formula  space group  method  bulk modulus [GPa]
Dy15AsO24  P1  r²SCAN  134